Calculated properties

We ran HSE on the (010) facet of Ga₂AlAs₃ (space group Cc, No. 9) (film 3.5 angstroms in thickness) and found that its EA is 3.09 eV.